Computed values

r2SCAN gives a near-interface V_O plus N for SiO<sub>2</sub> on Si(001) (interface model 3) (0.4 Å into the a-SiO<sub>2</sub> from interface 1) (remark: one site in one model; one charge is only metastable; the defect moves or rebonds away from this site; its rebonding leaves an atom further out short of a bond; the same calculation in HSE06 missed its lab check) a transition level above valence band of Si (0/-1) of 1.07 eV.
r2SCAN predicts that interstitial Si near the interface of HfO2/SiO2 on Si(001) (2.5 Å into the amorphous HfO2 from interface 2, the first interface of SiO2 with HfO2, bonded to 1 Hf + 3 O at charge +2, bonded to 1 Hf + 3 O at charge 0) (remark: one site in one model; one charge is only metastable; the glass itself may hold the carrier; not converged with the cell's size; the same calculation in HSE06 missed its lab check) has a transition level above valence band of Si (+1/0) of 0.80 eV.